Computed values

Task: estimate the r²SCAN result for Ca₃Fe₂Ge₄ (calcium iron germanide) [C2/m].
Answer: average Bader volume of Ca 14.2 Å³, average Bader volume of Fe 15.9 Å³ and average Bader volume of Ge 27.8 Å³

Q: What does r²SCAN give for Hf₂Zr₂Ni₂In₅ intermetallic [P2/m]?
A: The average Bader volume of Hf is 15.6 Å³, the average Bader volume of Zr is 16.2 Å³, the average Bader volume of Ni is 16.7 Å³ and the average Bader volume of In is 24.9 Å³.

Q: What does r²SCAN give for Li₅S₂Cl [P2₁/c]?
A: The average Bader volume of Li is 3.6 Å³, the average Bader volume of S is 39.2 Å³ and the average Bader volume of Cl is 34.4 Å³.

Task: estimate the r²SCAN result for CoAgZn6 [P4/mmm].
Answer: average Bader volume of Co 13.3 Å³, average Bader volume of Ag 17.3 Å³ and average Bader volume of Zn 13.2 Å³

Task: estimate the r2SCAN+rVV10 result for KAlGeSe₃ [P2₁/m].
Answer: average Bader volume of K 21.7 Å³, average Bader volume of Al 5.7 Å³, average Bader volume of Ge 18.1 Å³ and average Bader volume of Se 34.3 Å³

Q: What does r²SCAN give for Pt₂TaAl intermetallic [P4/mmm]?
A: The average Bader volume of Pt is 21.2 Å³, the average Bader volume of Ta is 13.8 Å³ and the average Bader volume of Al is 4.7 Å³.

Q: What does r²SCAN give for Li₄CrU₃S₈ (lithium chromium uranium sulfide) [C2/m]?
A: The average Bader volume of Li is 3.9 Å³, the average Bader volume of Cr is 12.6 Å³, the average Bader volume of U is 20.1 Å³ and the average Bader volume of S is 29.5 Å³.

Q: What does r²SCAN give for Ca6Zn5Ga [Cmmm]?
A: The average Bader volume of Ca is 15.3 Å³, the average Bader volume of Zn is 32.9 Å³ and the average Bader volume of Ga is 36.3 Å³.

Task: estimate the r2SCAN+rVV10 result for KCe₂Se₃ (potassium cerium selenide) [P6₃/mmc].
Answer: average Bader volume of K 21.9 Å³, average Bader volume of Ce 22.1 Å³ and average Bader volume of Se 37.2 Å³

Task: estimate the r²SCAN result for ZrNi₃Si₂ (zirconium nickel silicide) [P6/mmm].
Answer: average Bader volume of Zr 14.0 Å³, average Bader volume of Ni 12.9 Å³ and average Bader volume of Si 12.3 Å³

Task: estimate the r²SCAN result for MgHf₂Ir₃ intermetallic [P4/mmm].
Answer: average Bader volume of Mg 5.2 Å³, average Bader volume of Hf 11.9 Å³ and average Bader volume of Ir 23.6 Å³

Q: What does r2SCAN+rVV10 give for La₂HCl₃ [C2/m]?
A: The average Bader volume of La is 24.6 Å³, the average Bader volume of H is 10.9 Å³ and the average Bader volume of Cl is 30.5 Å³.

Task: estimate the r2SCAN+rVV10 result for calcium bromide chloride [P2₁/m].
Answer: average Bader volume of Ca 13.5 Å³, average Bader volume of Br 40.1 Å³ and average Bader volume of Cl 35.4 Å³

Q: What does r2SCAN+rVV10 give for C17H14Cu2I2NP [P-1]?
A: The average Bader volume of N is 12.9 Å³, the average Bader volume of H is 6.7 Å³, the average Bader volume of Cu is 14.3 Å³, the average Bader volume of C is 11.5 Å³, the average Bader volume of P is 11.0 Å³ and the average Bader volume of I is 46.7 Å³.

Task: estimate the r2SCAN+U result for Ba₄CeMn₃O₁₂ (barium cerium manganese oxide) [R3̄m].
Answer: average Bader volume of Ba 22.7 Å³, average Bader volume of Ce 14.7 Å³, average Bader volume of Mn 6.6 Å³ and average Bader volume of O 13.0 Å³

Q: What does r²SCAN give for Rb₂(O₂)F₂ [P2₁/c]?
A: The average Bader volume of Rb is 26.7 Å³, the average Bader volume of O is 17.2 Å³ and the average Bader volume of F is 18.9 Å³.